Calculated properties

At the r2SCAN meta-GGA level, the (0001) surface of LiCuSb in P63mc shows a specific surface energy of 0.46 J/m^2. According to r2SCAN meta-GGA, the (100) surface of Li5AgIn4Al2Te12 in I-4 has a specific surface energy of 0.45 J/m^2.